DFT results

[r²SCAN] tetragonal Fe-Cu-Al compound FeCu2Al3 in No. 123: plasma energy ħω_p = 4.92 eV, root mean square (RMS) electron velocity on the Fermi surface = 8.22 ×10⁵ m/s, ρ_0λ product = 17.6 ×10⁻¹⁶ Ω m², minimum plasma frequency = 2.89 eV, maximum Drude plasma frequency = 5.67 eV, resistivity–mean free path product along the best axis = 13.5 ×10⁻¹⁶ Ω m²
[r²SCAN+rVV10] trigonal TlSb3F18 in No. 147: mean Bader charge on thallium atoms = 2.06 e, mean Bader charge on antimony atoms = 3.39 e, mean Bader charge on fluorine atoms = -0.68 e
[GW (G0W0 from r²SCAN)] Ca2Pt3O8 in R-3m: calculated band gap E_g = 3.1 eV
[r²SCAN] orthorhombic Sr-Ni-Ga compound Sr3NiGa2 in No. 62: atomic volume = 30 Å^3/atom